| crystal | case | theory | remark | smallest-magnitude principal value of the ⁹¹Zr hyperfine tensor [MHz] | ⁹¹Zr principal hyperfine coupling constant of intermediate magnitude [MHz] | ⁹¹Zr principal hyperfine coupling constant of largest magnitude [MHz] |
|---|---|---|---|---|---|---|
| monoclinic ZrO<sub>2</sub> | H<sub>i</sub>-Sc<sub>Zr</sub> complex, charge -1, spin 1/2, about C1 symmetry, nucleus: Zr with 7 O at 2.09 to 2.26 Å, 3.35 Å from the atom with the most spin | DFT-HSE06 | hardly checked against measurements for such a metal; this charge is never the stable one; much of the isotropic part may be the PAW potential's error; the isotropic part is numerically unsure by about 3 MHz; the orbital term is left out, and may be large; the isotropic part lacks core polarization | 15.6 | 30.4 | 33.0 |